Simulation summary

Compound, Space group, Case, Theory, Result
Zn₅HgMg₂S₈, P3m1, -, PET-OMat-S+D3(BJ) (machine-learned potential), lowest zone-center optical phonon frequency (negative if imaginary) 19.73 cm-1
BaHSI, P63mc, -, HSE06, lowest zone-center optical phonon frequency (negative if imaginary) 28.95 cm-1
Ni₂La₂GeAs, P6̄m2, -, GGA-PBEsol, lowest zone-center optical phonon frequency (negative if imaginary) 77.70 cm-1; phonon-induced electrical resistivity parallel to the basal plane at 300 K 42.73 μΩ·cm; phonon-limited resistivity along the c axis at 300 K 446.3 μΩ·cm; electron-phonon coupling constant λ 0.408; average distance an electron travels between collisions at 300 K 4.120 nm
GeS₂, P4₁2₁2, -, PET-MAD-S 1.6 (machine-learned potential), lowest zone-center optical phonon frequency (negative if imaginary) 48.75 cm-1
L10 CoPt, P4/mmm, -2.4% uniaxial strain along [110], BEEF-vdW, lowest zone-center optical phonon frequency (negative if imaginary) 136.8 cm-1
RuTeF, P3m1, -, r2SCAN+rVV10, lowest zone-center optical phonon frequency (negative if imaginary) 146.5 cm-1
Cu₄NbLi, F4̄3m, -, PET-OMat-S (machine-learned potential), lowest zone-center optical phonon frequency (negative if imaginary) 74.36 cm-1
AlHfTi₆, P6̄m2, +1% biaxial strain in the (0001) plane, PET-OMat-S (machine-learned potential), lowest zone-center optical phonon frequency (negative if imaginary) 75.49 cm-1
CdBeO₂, P4̄m2, -, GGA-PBEsol, lowest zone-center optical phonon frequency (negative if imaginary) 161.4 cm-1
GeO2, P-3m1, -, HSE06+D3(BJ), lowest zone-center optical phonon frequency (negative if imaginary) 444.6 cm-1
BiInScO₂, I4mm, -2.4% biaxial strain in the (001) plane, GGA-PBEsol, lowest zone-center optical phonon frequency (negative if imaginary) 23.22 cm-1
WSrS₄, I4₁/a, -, vdW-DF2, lowest zone-center optical phonon frequency (negative if imaginary) 34.58 cm-1
ZnHg₄SeTe₄, R3m, -, r²SCAN, lowest zone-center optical phonon frequency (negative if imaginary) 15.58 cm-1
Sn₂PtCdO₆, Cmmm, -, MACE-MPA-0 (machine-learned potential), lowest zone-center optical phonon frequency (negative if imaginary) 54.39 cm-1
Pd₃Mo, P6₃/mmc, -, PET-OMat-S (machine-learned potential), lowest zone-center optical phonon frequency (negative if imaginary) 83.20 cm-1
In₄Ni₃Cu, Im3̄m, -, HSE06, lowest zone-center optical phonon frequency (negative if imaginary) 45.56 cm-1